Computed values

We ran r2SCAN meta-GGA on trigonal Ga5InN6 [P3m1] ((0001) in-plane biaxial strain of +3%, no out-of-plane cell relaxation) and found that its calculated Eg (direct) is 1.048 eV. We ran PET-OMAD-S (machine-learned potential) on cubic Mg4TeSe3 [P-43m] and found that its volume is 27.8 Å³/atom.